Simulation summary

Crystal & Space group & Method & Remark & Formation energy referenced to the I222 phases of KLiAg$_2$I$_4$ and KNaAg$_2$I$_4$ [meV/atom] \\
\hline
K$_2$NaLiAg$_4$I$_8$ & P222, orthorhombic & r²SCAN & doubtful: the cell and its end members may not have kept one structure & 4.535 \\